Relaxed structures from a DFT study of an ordered monolayer of the carboxylic acid C13H10O2 (R-COOH → RCOO* + ½ H2, R = biphenyl-4-yl) on bare Al(111)

They can include metastable forms, forms that only their symmetry keeps from distorting, and reference structures, such as a clean host or a free molecule. Many lattices were held, and may come from another functional. Learned potentials proposed many of the starting structures, and made any amorphous part.

A slab (24 Al, 26 C, 18 H and 4 O atoms), relaxed in rev-vdW-DF2 with the first 12 atoms held:
72
Lattice="-1.4101 7.3272 0 -5.6405 0 0 0 0 36" pbc="T T F"
Al -5.641 1.628 1
Al -2.82 1.628 1
Al -4.23 4.071 1
Al -1.41 4.071 1
Al -5.641 6.513 1
Al -2.82 6.513 1
Al -4.23 0.814 3.303
Al -1.41 0.814 3.303
Al -5.641 3.257 3.303
Al -2.82 3.257 3.303
Al -4.23 5.699 3.303
Al -1.41 5.699 3.303
Al -5.607 0.003 5.627
Al -1.398 2.433 5.642
Al -2.801 4.845 5.598
Al -5.674 4.884 5.642
Al -4.24 7.326 5.633
Al -4.229 2.389 5.656
Al -4.22 4.052 7.838
Al -2.8 6.516 7.867
Al -2.779 1.574 8.179
Al -1.45 4.059 8.217
Al -5.614 6.442 8.203
Al -5.611 1.613 8.291
O -2.997 1.586 10.054
O -1.502 4.392 10.109
O -5.716 6.151 10.111
O -5.251 1.794 10.165
C -4.086 1.748 10.717
C -6.506 5.331 10.712
H -1.944 1.193 12.243
C -3.976 1.917 12.172
H -3.03 4.617 12.201
C -6.691 5.486 12.167
H -5.965 2.72 12.393
H -4.745 6.37 12.441
C -2.779 1.586 12.831
C -2.237 5.075 12.796
C -5.054 2.422 12.914
C -5.663 6.05 12.935
C -2.682 1.718 14.209
C -2.397 5.258 14.168
C -4.942 2.568 14.292
C -5.811 6.181 14.308
H -3.324 4.938 14.648
H -1.763 1.408 14.715
H -5.769 3.012 14.852
C -1.36 5.801 14.95
H -5.008 6.629 14.894
C -3.766 2.201 14.969
H -3.482 6.819 16.326
C -3.676 2.324 16.439
H -1.672 3.135 16.44
C -1.495 5.967 16.413
H -5.659 1.538 16.804
H -5.173 5.16 16.86
C -2.666 6.497 16.978
C -2.513 2.811 17.056
C -4.759 1.957 17.256
C -6.083 5.607 17.273
C -2.437 2.935 18.441
C -2.783 6.67 18.357
C -4.678 2.072 18.643
C -6.206 5.763 18.653
H -3.691 7.12 18.766
H -1.533 3.342 18.893
C -3.518 2.565 19.242
C -1.735 6.296 19.2
H -5.523 1.756 19.256
H -5.384 5.45 19.302
H -3.456 2.661 20.329
H -1.826 6.425 20.282

A slab (24 Al, 26 C, 18 H and 4 O atoms), relaxed in rev-vdW-DF2 with the first 12 atoms held:
72
Lattice="-8.4608 0 0 0 -4.8848 0 0 0 36" pbc="T T F"
Al -5.641 -3.257 1
Al -2.82 -3.257 1
Al 0 -3.257 1
Al -7.051 -0.814 1
Al -4.23 -0.814 1
Al -1.41 -0.814 1
Al -7.051 -4.071 3.303
Al -4.23 -4.071 3.303
Al -1.41 -4.071 3.303
Al -5.641 -1.628 3.303
Al -2.82 -1.628 3.303
Al 0 -1.628 3.303
Al -0.047 -4.884 5.59
Al -5.579 -4.849 5.621
Al -7.004 -2.442 5.591
Al -1.472 -2.406 5.621
Al -2.817 -4.86 5.742
Al -4.235 -2.418 5.742
Al 0 -3.225 7.808
Al -7.057 -0.782 7.807
Al -5.682 -3.28 8.188
Al -2.801 -3.288 8.214
Al -4.255 -0.846 8.213
Al -1.373 -0.838 8.195
O -2.53 -3.513 10.098
O -5.774 -2.962 10.06
O -4.532 -1.07 10.096
O -1.283 -0.518 10.066
C -1.817 -4.409 10.689
C -5.246 -1.967 10.684
C -1.607 -4.296 12.141
C -5.465 -1.854 12.135
H -6.776 -3.57 12.258
H -2.841 -2.536 12.317
H -0.293 -1.126 12.272
H -4.235 -0.092 12.317
C -6.259 -2.789 12.82
C -0.815 -0.345 12.831
C -2.253 -3.277 12.859
C -4.825 -0.833 12.856
C -2.161 -3.231 14.245
C -6.355 -2.733 14.208
C -4.926 -0.786 14.241
C -0.728 -0.291 14.22
H -6.96 -3.478 14.733
H -0.125 -1.035 14.748
H -2.69 -2.446 14.792
H -4.402 0 14.791
C -1.419 -4.193 14.949
C -5.67 -1.749 14.941
C -1.404 -4.177 16.437
C -5.697 -1.734 16.429
H -4.379 -3.441 16.632
H -0.091 -2.462 16.598
H -2.728 -0.995 16.633
H -7.004 -0.014 16.581
C -0.676 -3.207 17.143
C -6.427 -0.763 17.129
C -4.96 -2.679 17.159
C -2.149 -0.234 17.163
C -0.686 -3.185 18.538
C -6.43 -0.743 18.525
C -4.95 -2.65 18.554
C -2.172 -0.202 18.558
H -7.012 -4.865 19.046
H -4.362 -3.392 19.099
H -0.107 -2.422 19.063
H -2.768 -0.942 19.098
C -1.438 -4.122 19.249
C -5.688 -1.684 19.241
H -1.452 -4.098 20.342
H -5.684 -1.663 20.334

A slab (24 Al, 26 C, 18 H and 4 O atoms), relaxed in rev-vdW-DF2 with the first 12 atoms held:
72
Lattice="-1.4101 7.3272 0 -5.6405 0 0 0 0 36" pbc="T T F"
Al -5.641 1.628 1
Al -2.82 1.628 1
Al -4.23 4.071 1
Al -1.41 4.071 1
Al -5.641 6.513 1
Al -2.82 6.513 1
Al -4.23 0.814 3.303
Al -1.41 0.814 3.303
Al -5.641 3.257 3.303
Al -2.82 3.257 3.303
Al -4.23 5.699 3.303
Al -1.41 5.699 3.303
Al -4.245 2.402 5.583
Al -5.663 4.9 5.614
Al -2.791 4.878 5.613
Al -4.213 7.278 5.615
Al -1.373 2.435 5.651
Al -7.047 7.31 5.709
Al -4.238 4.085 7.839
Al -2.832 1.568 7.858
Al -5.591 1.658 8.139
Al -1.466 4.015 8.117
Al -5.641 6.469 8.22
Al -2.839 6.493 8.252
O -5.601 1.987 10.03
O -1.454 3.685 10.006
O -5.916 6.458 10.091
O -2.54 6.56 10.126
C -0.69 2.86 10.633
C -1.398 6.53 10.72
C -0.643 2.93 12.1
H -4.299 2.088 12.232
C -1.361 6.599 12.186
H -2.619 3.784 12.272
H -4.974 5.883 12.315
H -1.97 0.007 12.359
C -5.135 2.514 12.793
C -1.74 3.433 12.817
C -5.83 6.26 12.88
C -2.486 7.03 12.907
C -5.073 2.644 14.175
C -1.689 3.505 14.203
C -5.785 6.358 14.264
C -2.43 7.133 14.291
H -4.177 2.317 14.706
H -1.871 0.221 14.835
H -2.533 3.933 14.75
H -4.885 6.044 14.797
C -6.168 3.137 14.906
C -6.898 6.809 14.996
H -4.114 4.193 16.304
H -3.447 0.549 16.406
C -6.088 3.32 16.369
C -6.825 6.989 16.459
H -2.406 2.501 16.786
C -4.946 3.895 16.948
H -3.139 6.156 16.868
C -4.279 0.243 17.045
C -1.513 2.964 17.212
C -2.25 6.625 17.298
C -4.876 4.127 18.32
C -4.215 0.47 18.418
C -1.435 3.179 18.587
H -3.985 4.595 18.742
C -2.179 6.835 18.674
H -3.328 0.943 18.844
C -5.941 3.768 19.146
C -5.28 0.102 19.24
H -2.271 2.888 19.228
H -3.015 6.539 19.312
H -5.89 3.951 20.222
H -5.233 0.282 20.317

A slab (28 Al, 26 C, 18 H and 4 O atoms), relaxed in rev-vdW-DF2 with the first 14 atoms held:
76
Lattice="-5.6405 -4.8848 0 1.4101 -7.3272 0 0 0 36" pbc="T T F"
Al -4.23 -10.584 1
Al -2.82 -8.141 1
Al 0 -8.141 1
Al -4.23 -5.699 1
Al -1.41 -5.699 1
Al -2.82 -3.257 1
Al 0 -3.257 1
Al -4.23 -8.956 3.303
Al -1.41 -8.956 3.303
Al -2.82 -6.513 3.303
Al 0 -6.513 3.303
Al -4.23 -4.071 3.303
Al -1.41 -4.071 3.303
Al 0 -1.628 3.303
Al -2.802 -9.764 5.582
Al -1.409 -7.376 5.646
Al -2.857 -4.926 5.617
Al -0.021 -4.88 5.578
Al -1.381 -2.455 5.637
Al -0.015 -0.074 5.646
Al -4.223 -7.37 5.748
Al -4.228 -10.566 7.764
Al -1.453 -5.727 7.908
Al -2.786 -3.231 7.907
Al -4.219 -5.668 8.143
Al -0.029 -3.321 8.18
Al -2.806 -8.189 8.289
Al -0.012 -8.122 8.274
O -4.435 -5.455 10.011
O -3.17 -8.321 10.146
O 0.352 -7.87 10.127
O 0.207 -3.455 10.058
C -4.325 -8.352 10.719
C -5.535 -5.312 10.674
C -5.443 -4.985 12.099
C -4.385 -8.374 12.184
H -3.294 -5.207 12.163
H -0.513 -7.096 12.323
H -0.895 -3.287 12.259
H -2.252 -8.593 12.419
C -4.192 -4.983 12.745
C 0.449 -7.138 12.84
C 0.023 -3.352 12.849
C -3.201 -8.447 12.938
C -4.114 -4.741 14.108
C 0.538 -6.891 14.203
C -0.013 -3.238 14.232
C -3.248 -8.334 14.321
H -3.142 -4.791 14.607
H -0.972 -3.067 14.731
H -0.365 -6.633 14.763
C -3.862 -11.812 14.87
H -2.321 -8.406 14.897
C -4.47 -8.145 14.996
H -3.318 -3.178 16.247
C -3.781 -11.588 16.325
C -4.505 -7.952 16.458
H -2.665 -6.812 16.525
H 0.013 -7.748 16.766
H -0.715 -4.154 16.754
C -4.104 -3.576 16.896
C -3.479 -7.246 17.113
C 0.847 -7.174 17.181
C 0.077 -3.572 17.234
C -2.629 -10.679 18.27
C -3.509 -7.052 18.492
C 0.918 -6.962 18.556
C 0.051 -3.385 18.615
H -3.2 -2.789 18.687
H -2.713 -6.479 18.974
C -3.644 -11.15 19.106
C -4.564 -7.566 19.25
H 0.13 -7.354 19.204
H -0.769 -3.807 19.201
H -3.595 -10.973 20.183
H -4.589 -7.413 20.331

A slab (28 Al, 26 C, 18 H and 4 O atoms), relaxed in rev-vdW-DF2 with the first 14 atoms held:
76
Lattice="-9.8709 -2.4424 0 0 -4.8848 0 0 0 36" pbc="T T F"
Al -7.051 -5.699 1
Al -4.23 -5.699 1
Al -8.461 -3.257 1
Al -5.641 -3.257 1
Al -2.82 -3.257 1
Al 0 -3.257 1
Al -1.41 -0.814 1
Al -8.461 -6.513 3.303
Al -7.051 -4.071 3.303
Al -4.23 -4.071 3.303
Al -1.41 -4.071 3.303
Al -5.641 -1.628 3.303
Al -2.82 -1.628 3.303
Al 0 -1.628 3.303
Al -8.496 -4.88 5.617
Al -5.655 -4.866 5.593
Al -2.784 -4.909 5.601
Al -7.084 -2.493 5.635
Al -4.28 -2.453 5.591
Al -1.384 -2.424 5.611
Al -0.002 -4.88 5.739
Al -7.054 -5.734 7.837
Al -2.845 -3.248 7.829
Al -4.237 -5.712 7.89
Al -9.867 -5.706 8.189
Al -5.603 -3.304 8.161
Al -1.424 -0.846 8.232
Al -8.414 -3.319 8.286
O -0.262 -3.471 10.041
O -5.774 -3.305 10.034
O -1.522 -0.467 10.088
O -8.034 -3.274 10.176
C -1.017 -4.311 10.666
C -6.864 -3.213 10.716
C -1.302 -4.058 12.077
H -9.82 -4.824 12.165
H -4.581 -3.146 12.163
C -6.738 -2.975 12.161
H -2.746 -0.77 12.299
H -8.86 -2.755 12.471
C -0.629 -3.015 12.74
C -2.196 -4.86 12.81
C -5.466 -2.926 12.764
C -7.876 -2.705 12.936
C -0.79 -2.828 14.102
C -5.343 -2.571 14.101
C -2.361 -4.655 14.174
C -7.744 -2.334 14.268
H -4.347 -2.516 14.551
H -0.225 -2.023 14.574
H -3.061 -5.301 14.708
H -8.637 -6.99 14.854
C -1.636 -3.66 14.871
C -6.475 -2.232 14.868
H -7.887 -5.131 16.04
C -1.718 -3.52 16.344
C -6.345 -1.748 16.256
H -0.358 -1.825 16.482
C -7.178 -5.6 16.727
H -3.114 -5.168 16.661
H -4.763 -3.123 16.8
C -0.973 -2.539 17.032
C -2.513 -4.384 17.128
C -5.401 -2.302 17.136
C -7.073 -5.142 18.038
H -7.709 -4.321 18.378
C -1 -2.441 18.421
C -2.547 -4.28 18.516
C -5.307 -1.853 18.453
C -6.143 -5.715 18.909
H -0.412 -1.664 18.914
H -3.174 -4.972 19.083
H -4.582 -2.319 19.124
C -1.784 -3.315 19.176
H -6.065 -5.357 19.939
H -1.805 -3.241 20.266

A slab (28 Al, 26 C, 18 H and 4 O atoms), relaxed in rev-vdW-DF2 with the first 14 atoms held:
76
Lattice="-5.6405 -4.8848 0 1.4101 -7.3272 0 0 0 36" pbc="T T F"
Al -4.23 -10.584 1
Al -2.82 -8.141 1
Al 0 -8.141 1
Al -4.23 -5.699 1
Al -1.41 -5.699 1
Al -2.82 -3.257 1
Al 0 -3.257 1
Al -4.23 -8.956 3.303
Al -1.41 -8.956 3.303
Al -2.82 -6.513 3.303
Al 0 -6.513 3.303
Al -4.23 -4.071 3.303
Al -1.41 -4.071 3.303
Al 0 -1.628 3.303
Al -4.232 -12.194 5.63
Al -4.209 -7.342 5.593
Al -1.452 -7.33 5.642
Al -0.014 -4.941 5.6
Al -1.455 -2.448 5.6
Al -2.85 -9.775 5.739
Al -2.797 -4.875 5.673
Al 0.021 -3.305 7.79
Al -0.01 -8.145 7.925
Al -4.241 -5.747 7.907
Al -2.77 -3.28 8.125
Al -4.237 -10.674 8.247
Al -1.431 -5.775 8.205
Al -2.855 -8.165 8.25
O -2.433 -3.378 10.008
O -4.024 -10.476 10.126
O -3.08 -8.418 10.115
O -1.519 -5.446 10.083
C -1.821 -4.323 10.634
C -3.49 -9.474 10.732
H -1.62 -1.941 11.887
C -1.425 -4.088 12.029
C -3.308 -9.531 12.188
H -4.907 -4.353 12.31
H -3.07 -7.396 12.366
H -1.091 -6.18 12.436
C -1.366 -2.78 12.54
C -3.312 -10.759 12.871
C -3.053 -8.349 12.902
C -1.096 -5.173 12.858
C -0.994 -2.568 13.861
C -3.037 -10.798 14.233
C -0.773 -4.954 14.19
C -2.799 -8.395 14.264
H -0.959 -1.547 14.253
H -4.391 -4.438 14.741
C -0.714 -3.65 14.718
H -2.634 -7.462 14.81
H -0.504 -5.8 14.827
C -2.773 -9.62 14.96
H -4.781 -6.574 15.747
C -0.345 -3.442 16.131
H -1.089 -7.989 16.339
C -2.471 -9.655 16.405
C -5.157 -7.258 16.513
H -3.776 -11.33 16.837
H -1.474 -5.141 16.857
C -1.59 -8.72 16.979
C -0.794 -4.327 17.127
C -3.061 -10.612 17.249
C -4.761 -7.098 17.84
H -4.086 -6.282 18.109
C -1.313 -8.735 18.344
C -0.415 -4.155 18.456
C -2.787 -10.625 18.616
H -0.608 -8.012 18.76
C 0.433 -3.106 18.817
C -1.914 -9.687 19.171
H -0.786 -4.847 19.218
H -3.274 -11.365 19.257
H -4.89 -7.872 19.855
H -1.697 -9.702 20.241

A slab (16 Al, 13 C, 9 H and 2 O atoms), relaxed in rev-vdW-DF2 with the first 8 atoms held:
40
Lattice="-5.6405 0 0 0 -4.8848 0 0 0 36" pbc="T T F"
Al -2.82 -3.257 1
Al 0 -3.257 1
Al -4.23 -0.814 1
Al -1.41 -0.814 1
Al -4.23 -4.071 3.303
Al -1.41 -4.071 3.303
Al -2.82 -1.628 3.303
Al 0 -1.628 3.303
Al -2.854 -4.85 5.648
Al -1.423 -2.456 5.635
Al -5.62 -0.009 5.636
Al -4.191 -2.401 5.729
Al -0.014 -3.303 7.912
Al -1.435 -0.823 7.862
Al -2.831 -3.298 8.205
Al -4.299 -0.838 8.238
O -2.789 -2.949 10.074
O -4.081 -1.092 10.105
C -3.239 -1.895 10.665
H -1.154 -3.044 11.935
C -2.713 -1.549 11.989
H -4.134 -4.842 12.32
C -1.585 -2.215 12.502
C -3.265 -0.485 12.722
C -1.017 -1.809 13.702
C -2.694 -0.091 13.923
H -0.144 -2.353 14.065
H -3.14 -4.131 14.449
C -1.544 -0.728 14.443
H -4.818 -1.581 15.567
C -0.907 -0.267 15.7
H -2.44 -3.69 16.201
C -5.327 -0.811 16.15
C -1.494 -4.146 16.497
C -4.731 -0.382 17.335
C -0.897 -3.713 17.679
H -3.784 -0.826 17.65
C -5.332 -4.272 18.109
H -1.376 -2.925 18.266
H -4.863 -3.931 19.035

A slab (16 Al, 13 C, 9 H and 2 O atoms), relaxed in rev-vdW-DF2 with the first 8 atoms held:
40
Lattice="2.8203 4.8848 0 -2.8203 4.8848 0 0 0 36" pbc="T T F"
Al 0 1.628 1
Al -1.41 4.071 1
Al 1.41 4.071 1
Al 0 6.513 1
Al 0 3.257 3.303
Al -1.41 5.699 3.303
Al 1.41 5.699 3.303
Al 0 8.141 3.303
Al -1.406 2.449 5.642
Al 1.407 2.447 5.644
Al 0 4.86 5.679
Al 0.003 9.728 5.722
Al 0.001 1.699 7.922
Al -0.006 6.539 7.929
Al 1.392 4.081 8.312
Al -1.397 4.068 8.368
O -1.709 4.239 10.243
O 1.67 4.321 10.177
C -0.027 9.445 10.758
H 0.781 6.082 11.64
C -0.041 0.463 11.999
C 1.65 6.128 12.301
H -0.854 4.815 12.585
C -1.723 5.433 12.818
C -1.145 2.112 13.384
H 0.814 7.64 13.576
C -1.714 6.29 13.912
C -0.004 2.225 14.197
H -0.841 6.317 14.57
H 2.02 3.924 14.786
C 0.047 3.2 15.305
C 1.191 3.994 15.494
H 0.888 7.642 16.059
C -1.035 3.367 16.186
C 1.258 4.909 16.544
H 2.15 5.527 16.659
C -0.961 4.272 17.245
C 0.187 5.047 17.429
H -1.803 4.367 17.934
H 0.244 5.761 18.254

A slab (16 Al, 13 C, 9 H and 2 O atoms), relaxed in rev-vdW-DF2 with the first 8 atoms held:
40
Lattice="2.8203 4.8848 0 -2.8203 4.8848 0 0 0 36" pbc="T T F"
Al 0 1.628 1
Al -1.41 4.071 1
Al 1.41 4.071 1
Al 0 6.513 1
Al 0 3.257 3.303
Al -1.41 5.699 3.303
Al 1.41 5.699 3.303
Al 0 8.141 3.303
Al -2.818 4.882 5.642
Al -1.402 7.332 5.646
Al -0.037 4.906 5.729
Al 1.391 7.343 5.674
Al 0.031 1.611 7.926
Al 1.491 4.051 7.933
Al 0.024 6.534 8.312
Al -1.366 4.046 8.353
O -1.043 4.222 10.22
O -0.089 6.276 10.184
C -0.441 5.201 10.802
H -0.231 2.918 12.234
C -0.074 5.072 12.217
H 0.19 7.196 12.505
C 0.025 3.806 12.817
C 0.268 6.209 12.967
C 0.49 3.684 14.12
C 0.702 6.079 14.279
H 0.587 2.679 14.533
H 0.949 6.99 14.825
C 0.85 4.813 14.888
H 1.405 2.498 16.292
C 1.386 4.677 16.265
H 1.533 6.814 16.657
C 1.62 3.413 16.847
C 1.699 5.809 17.047
C -0.688 8.175 18.137
C 2.213 5.686 18.336
H -0.518 7.177 18.55
H -0.378 1.704 18.906
C 2.436 4.425 18.892
H 0.02 9.212 19.901
